Calculated properties

At the PBEsol+D3 level, rhombohedral B₂PSb (R3m, #160) (+3% equibiaxial strain in (11-20)) (remark: doubtful: the gap is so narrow that the bands may be crossed or inverted) shows a theoretical E_gap of 0.06 eV.

At the r²SCAN level, tetragonal InZnZr₂ (I4/mmm, #139) shows an in-plane ρ_0 × λ (⊥ c) of 10.34 10⁻¹⁶ Ω m² and a ρ_0λ along c of 25.45 10⁻¹⁶ Ω m².

According to GGA-PBEsol, tetragonal Al₃Ga₂Ta (P-4m2, #115) has a formation energy from the elements of -0.12 eV atom⁻¹.

According to GGA-PBEsol, tetragonal GeHf₂ (I4/mcm, #140) (+1% uniaxial strain parallel to [110]) has a DOS within ~0.2 eV of E_F of 0.382 states/eV per atom, a strain energy E_s of 1.279 meV per atom and a longitudinal stress in uniaxial tension (+) or compression (−) of 2.135 GPa.